Calculated properties

## ordered Mg1.5Zn0.5SiO4 (space group R-3m), substitutional nitrogen impurity at the oxygen site (NO) (3-fold site), 1 out of 16
r2SCANh results
calculated widest gap near the Fermi level: 2.506 eV
calculated gap between filled and empty levels: 1.575 eV
net spin moment of the cell: 1 μB
largest spin moment on one atom: 0.573 μB

## TaAl2 (space group Pnma), substitutional titanium impurity at the tantalum site (TiTa), 1 out of 8
SevenNet-0 (machine-learned potential) results
substitution energy: -0.33 eV